Calculated properties

compound, space group, case, method, remark, substitution energy E_sub [eV]
Ni3Cu3Al2, R3m, "platinum substitutional on copper (PtCu) (next to 4 Al, 1 Cu and 3 Ni), sublattice concentration 1/12", PET-OMAD-S (machine-learned potential), -, -0.9
Y2PtN2, I4/mmm, "carbon substitutional on nitrogen (CN), sublattice concentration 1/10", DFT-HSE06, -, 3.3
CaYS2, P6_3/mmc, "strontium substitutional on calcium (SrCa), sublattice concentration 1/8", PET-MAD-S 1.6 (machine-learned potential), -, 0.0
Y2AgSn, P4/mmm, "Li substituting for Ag, 1 in 8", DFT-PBEsol, -, 0.2
Mg3CdO4, Pmn2_1, "gallium substitutional on cadmium (GaCd), sublattice concentration 1/4", PET-OMat-S (machine-learned potential), -, -0.7
LaLuCu2O2Se2, P4mm, "arsenic substitutional on selenium (AsSe) (site 2 of 2), sublattice concentration 1/8", DFT-HSE06, doubtful: it includes the strain energy of another functional's geometry, 1.7
2H-tungsten telluride, -, "germanium substitutional on tellurium (GeTe), sublattice concentration 1/16", rSCAN, doubtful: it includes the strain energy of another functional's geometry, 1.7
CsRb3Cu2P2, Pm, "potassium substitutional on cesium (KCs), sublattice concentration 1/4", mBEEF, doubtful: it includes the strain energy of another functional's geometry, -0.1